Simulation summary

formula  space group  case  theory  result
ordered Ge0.75Sn0.25Se0.25Te0.75  R3m, #160  -  r2SCAN-L  computed E_g (direct) 0.775 eV
In5N4P  R3m, #160  -  MACE-MPA-0 (machine-learned potential)  E_form 0.1 eV/atom
C24H16S2  P21/c, #14  at 2 GPa  r2SCAN+D3(BJ)-ATM  computed bandgap energy 1.7 eV
KYS2  P63/mmc, #194  -  CHGNet 0.3.0 (machine-learned potential)  elastic stiffness c44 13.66 GPa; Poisson's ratio from the Hill-averaged bulk and shear moduli 0.327; speed of sound (longitudinal, polycrystalline) 4.197 km/s; transverse acoustic velocity v_T in polycrystalline form 2.128 km/s; elastic Debye temperature θ_D 238.3 K
GaCoF6  R-3, #148  uniaxial strain ∥ [0001]: -0.75%  CHGNet 0.3.0 (machine-learned potential)  atomic volume 12 Å^3/atom
HfFeNiSi2  I-4m2, #119  -  PET-OMat-S (machine-learned potential)  G_VRH 95.46 GPa; E_Hill 244.9 GPa; elastic stiffness c11 284.2 GPa; elastic stiffness c12 139.5 GPa; elastic stiffness c13 134.7 GPa; elastic stiffness c33 306.3 GPa
Ti3CoPd2Ge3  Amm2  -  TPSS  computed bandgap energy 0.0 eV
Ti2SiPTe2  P-4m2, #115  -  optB88-vdW  density of states within about 0.2 eV of the Fermi energy 0.340 states/eV per atom
TaRuNiPt  Pmmm  -  BEEF-vdW  lowest q = 0 optical phonon frequency ν_opt (minus sign if imaginary) 98.87 cm-1
Co4AuSn5  P4/mmm, #123  constrained to the Co4AuGa5 lattice  LAK  density of states within about 0.2 eV of the Fermi energy 0.345 states/eV per atom; spin polarization P close to the Fermi level -32.86 %; largest single-site spin moment (m_max) 0.894 μB
SrMoFeP2  I-4m2  -  DFT-r2SCAN  elastic stiffness c13 59.03 GPa; elastic stiffness c33 108.1 GPa; elastic stiffness c44 26.69 GPa; largest single-site spin moment (m_max) 2.461 μB; Poisson's ratio from the Hill-averaged bulk and shear moduli 0.313; speed of sound (longitudinal, polycrystalline) 5.071 km/s
Hf3Ru4Al  R-3m  -  DFT-r2SCAN  bulk modulus B_0 212 GPa